Simulation summary

Calculations on trigonal ordered Mg0.25Cd0.25Hg0.5S in P3m1 with PET-OMAD-S+D3(BJ) (machine-learned potential) yield a Voigt–Reuss–Hill shear modulus of 12.41 GPa, a Young's modulus E in the Hill approximation of 34.89 GPa, an elastic modulus C11 of 80.33 GPa, an elastic modulus C12 of 57.94 GPa, an elastic modulus C13 of 47.83 GPa and an elastic modulus C33 of 91.11 GPa.